Simulation summary

| Compound | Symmetry | Theory | Remark | Result |
|---|---|---|---|---|
| CsRbGeOS2 | #12 | r2SCAN+rVV10 | - | convex hull distance ΔE_hull 13 meV/atom; E_coh 3.87 eV/atom; density 3.51 g/cm3 |
| CsMnF4·2H2O | #15 | r2SCAN+U | - | Pugh's ratio B/G 2.37; speed of sound (longitudinal) 3.24 km s⁻¹; transverse elastic wave velocity v_t 1.69 km s⁻¹; mean acoustic wave velocity 1.89 km s⁻¹; Debye temperature 240 K; amorphous limit of the lattice thermal conductivity 0.67 W m-1 K-1 |
| GdTbAg2Se4 | #35 | DFT (r2SCAN) | - | formation enthalpy -1.43 eV/atom |
| Ca3FeN3 | Cmcm | DFT (r2SCAN) | - | d_NN(Fe–N) 1.80 Å; d_NN(Ca–N) 2.33 Å |
| LaMg3Sn2 | #12 | DFT (r2SCAN) | - | CIELAB lightness L* 79; CIELAB a* -1; b* (CIELAB color) -4; chroma C* 4 |
| NaCePdSe3 | P21/m | r2SCAN+rVV10 | - | interband part of Im ε(ω) at a photon energy of 3 eV 5.0; interband part of Im ε(ω) at a photon energy of 5 eV 4.5 |
| SrTi4(AsO4)6 | #148 | DFT (r2SCAN) | - | average QTAIM charge of Sr 1.71 e; average QTAIM charge of Ti 2.44 e; average QTAIM charge of As 2.91 e; average QTAIM charge of O -1.21 e |
| Rb7GdFe6O2(PO4)8 | #2 | r2SCAN+U | - | energy separation to the next valence band of the same spin 0.12 eV; energy separation between the spin-up and spin-down valence-band maxima 0.11 eV |
| Zr3TiSb4 | #146 | DFT (r2SCAN) | - | orbital-resolved DOS at E_F for Zr 4d (eV⁻¹ per Zr atom) 0.64; orbital-resolved DOS at E_F for Ti 3d (eV⁻¹ per Ti atom) 1.10; orbital-resolved DOS at E_F for Sb 5s (eV⁻¹ per Sb atom) 0.013; orbital-resolved DOS at E_F for Sb 5p (eV⁻¹ per Sb atom) 0.12 |
| Y3Ni2Rh2Si4 | Immm | DFT (r2SCAN) | - | Y 4d orbital occupancy per atom 2.1; band center ε_4d − E_F of occupied Y states -2.57 eV; Ni 3d orbital occupancy per atom 8.9; band center ε_3d − E_F of occupied Ni states -2.00 eV; Rh 4d orbital occupancy per atom 8.4; band center ε_4d − E_F of occupied Rh states -3.30 eV |
| CaMg2RuH8 | P-3m1 | r2SCAN shifted to the HSE06 gap | - | direct absorption onset at α = 1 μm⁻¹ 4.83 eV; calculated optical absorption onset relative to E_g 1.16 eV; direct absorption onset at α = 10 μm⁻¹ 5.07 eV; absorption coefficient at 589 nm from direct transitions 0.00 per μm; photovoltaic efficiency limit of a 0.5 μm film from direct optical transitions 0.0 % |
| LaRh4In6 | #121 | DFT (r2SCAN) | - | Fermi-level density of states 0.52 per eV per atom |
| Dy2Mo2O7 | #88 | hybrid DFT (HSE06) | 4f moments left out | maximum magnitude of the atomic-sphere moment μ(Mo) 1.12 μB |
| Ac2CoSi3 | #69 | DFT (r2SCAN) | - | Si 3p orbital occupancy per atom 2.9; band center ε_3p − E_F of occupied Si states -2.99 eV |
| HfPtGa6 | #166 | DFT (r2SCAN) | - | orbital-resolved DOS at E_F for Hf 5d (eV⁻¹ per Hf atom) 0.78; orbital-resolved DOS at E_F for Pt 5d (eV⁻¹ per Pt atom) 0.12; orbital-resolved DOS at E_F for Ga 4s (eV⁻¹ per Ga atom) 0.038; orbital-resolved DOS at E_F for Ga 4p (eV⁻¹ per Ga atom) 0.18 |
| Ba2YPdO6 | Fm-3m | DFT (r2SCAN) | - | Curie temperature T_C 170 K; T_MFA 213 K; asymptotic Curie temperature 213 K; spin-wave bandwidth 146 meV |
| Er4O3Br4 | #25 | r2SCAN+rVV10 | 4f levels left out | convex hull distance ΔE_hull 0.0 meV/atom; density 7.46 g/cm3 |
| Y5PdIn4 | #123 | DFT (r2SCAN) | - | magnetic moment per atom 0.00 μ_B/atom |
| Sr5In3 | I4/mcm | DFT (r2SCAN) | - | ρ × λ (worst axis) 45.4 ×10⁻¹⁶ Ω m²; spin polarisation of the current 23 % |
| PdCu2Zn4 | #139 | DFT (r2SCAN) | - | reflectivity (450 nm) 56 %; reflectivity (550 nm) 83 %; reflectivity (633 nm) 88 %; reflectivity (650 nm) 88 % |
| Cu4Al | #11 | DFT (r2SCAN) | - | width of the hyperbolic region 0.00 eV; ⟨ε_2^inter⟩ (800–2500 nm) 29 |
| LaZn | #62 | DFT (r2SCAN) | - | ρ × λ (worst axis) 23.0 ×10⁻¹⁶ Ω m² |
| CaV(PO4)2 | #12 | r2SCAN+U | - | average QTAIM charge of Ca 1.70 e; average QTAIM charge of V 2.32 e; average QTAIM charge of P 3.88 e; average QTAIM charge of O -1.47 e |
| In2Te5(I) | #9 | r2SCAN+rVV10 shifted to the HSE06 gap | - | refractive index n_b at 589 nm 3.78; refractive index at 589 nm at 6° to the c axis 5.13; refractive index (589 nm, nearly ⊥ bc plane) 5.86 |